{"formula": "slab model of the orthorhombic Pca21 HfO₂ (001) surface (free-standing, 6 cation layers)", "case": "2 × (2 F in place of one O) on each side of the 26 Å² cell, polar c-axis, sides named by the as-cut polarization direction", "xc": "r2SCAN+rVV10", "remark": "not checked against measurements; the film left that phase as it relaxed, and what it became depends on the search", "slab excess energy over the bulk crystal and isolated HF and H₂O at 0 K, divided by the combined area of both faces [J/m^2]": -1.432, "total energy referenced to the monoclinic (P21/c) bulk crystal and isolated HF and H₂O at T = 0 K [meV per cation]": -345.5, "vacuum level (VL) offset of the +P face with respect to the −P face [eV]": 0.00}